Formula, Space group, Case, Functional, Result
ZrTaSi, P4/nmm, -, DFT (r2SCAN), "near-Fermi-level density of states (DOS, window half-width ≈ 0.4 eV) 0.435 states/eV per atom; highest Γ-point phonon frequency of the simulation cell 355.3 1/cm"
HfPtS₃Te, P3m1, -, HSE06+D3(BJ), theoretical minimum direct band gap 1.346 eV; harmonic mean of the directional hole effective masses 0.916 m_e; isotropic shear modulus μ (Hill approximation) 32.49 GPa; Young's modulus (Voigt–Reuss–Hill average) 80.18 GPa; elastic tensor component C11 152.8 GPa; elastic tensor component C12 38.35 GPa
ScAl₂CNO, R3̄m, +3% uniaxial strain along [11-20], SevenNet-l3i5+D3(BJ) (machine-learned potential), volume per atom 11.2 Å^3/atom
In₂Sb₂SeSTe₄, P2/m, -, DFT (LDA), theoretical electronic band gap 0.00 eV